DFT results

Calculations on In on Ta's site at the 1/2⟨111⟩ screw dislocation in Ta (Im-3m) (Burgers vector 1/2⟨111⟩, line along ⟨111⟩, one defect per 8.5 Å of line) with DFT (PBEsol) yield a distance between In and its closest neighboring atom in the bulk of 2.89 Å and a Löwdin charge of In in the bulk of -0.74 e.
With DFT (r2SCAN), we obtain for In on Si's site at the Si core of the Frank partial of vacancy type in SiC (P63mc) (4H polytype, Burgers vector 1/4[0001], line along ⟨11-20⟩, fault plane (0001), lowest core structure found, one defect per 12.3 Å of line) a nearest-neighbour distance of In in the bulk, charge state -1 of 2.12 Å and a Löwdin charge of In in the bulk, charge state -1 of 0.66 e.